| crystal | case | theory | remark | result |
|---|---|---|---|---|
| H_i defect in amorphous In-Ga-Zn oxide, cation ratio In:Ga:Zn = 2:1:2 | mean over samples, Fermi level at the conduction band minimum, against ½H2 | r2SCAN meta-GGA | a learned potential made the glass; the activation energy is too high, to judge by measurements | lowest formation energy plus long-range migration barrier (charge +1) -0.17 eV |
| SiO2(101) (α-cristobalite, 4.9 single silanols/nm²) | reaction O-Sn(NMe2)3* + H2O2 → O-Sn(NMe2)2(OOH)* + HNMe2 (co-reactant's ligand exchange; following O-H* + Sn(NMe2)4 → O-Sn(NMe2)3* + HNMe2; the grafted Sn is bonded to one O of the surface), 1.63 nm² cell | r²SCAN+rVV10 | - | highest occupied level of the slab (after the step, with any gaseous product gone, relative to vacuum) -5.97 eV; lowest unoccupied level of the slab (after the step, with any gaseous product gone, relative to vacuum) -2.52 eV; change in the cell's outward dipole (after the step, with any gaseous product gone, from the surface before the step) 0.03 e Å |